First-principles data

Formula	Symmetry	Theory	Result
NbMo3	P4/mmm	DFT (PBEsol)	compression modulus 256 GPa
ScRh2Si2	I4/mmm, No. 139	vdW-DF2	formation energy from the elements -0.78 eV/atom
HfSiSe	P4/nmm	PET-OMAD-S (machine-learned potential)	C44 85.72 GPa; Poisson's ratio νH in the Hill approximation 0.232; polycrystalline longitudinal sound velocity 4.894 km s⁻¹; transverse sound velocity vt of the polycrystalline aggregate 2.890 km s⁻¹; elastic Debye temperature θD 366.4 K
Y3PdAg2	P4/mmm, No. 123	rev-vdW-DF2	volume 22.6 Å^3/atom